DFT results

Task: estimate the OFR2 result for VCu2Ge in I4/mmm, #139.
Answer: DOS near E_F (about ±0.2 eV) 0.836 states/eV per atom and avg. Fermi velocity v_F 3.418 10⁵ m/s